With r2SCAN, we obtain for Mg2Cd3S2Se3 (Cm) a hole mass (harmonic mean over directions) of 0.610 m_e.

Calculations on Zn5Cd3S2Se4Te2 (Cm, no. 8) with vdW-DF3-opt1 (remark: doubtful: the gap is so narrow that the bands may be inverted) yield a hole mass (harmonic mean over directions) of 0.132 m_e.

With PBEsol, we obtain for AcLaTl2Se4 (P2/m) a hole mass (harmonic mean over directions) of 0.302 m_e, a shear modulus (Hill average) of 19.86 GPa, a Young's modulus (Hill average) of 50.96 GPa, a Poisson's ratio (Hill average) of 0.283, a longitudinal speed of sound in a polycrystal of 3.038 km/s and a transverse speed of sound in a polycrystal of 1.672 km/s.

With r²SCAN+SOC, we obtain for Sr2AuN (strontium gold nitride) (R-3m, no. 166) (remark: doubtful) a hole mass (harmonic mean over directions) of 1.408 m_e.

Calculations on a nanosheet of GaCl (gallium chloride) (C2/m, no. 12) (1 layer) with r²SCAN+D3(BJ) yield a hole mass (harmonic mean over directions) of 0.118 m_e.

With PBEsol, we obtain for Cs2PoAt6 (Fm-3m, no. 225) (remark: doubtful) a hole mass (harmonic mean over directions) of 0.618 m_e.

Calculations on RhTeBr (R3m) with HLE17 yield a hole mass (harmonic mean over directions) of 1.571 m_e.

With PBEsol+D3(BJ), we obtain for B2NP (Pmc21, no. 26) a hole mass (harmonic mean over directions) of 0.268 m_e.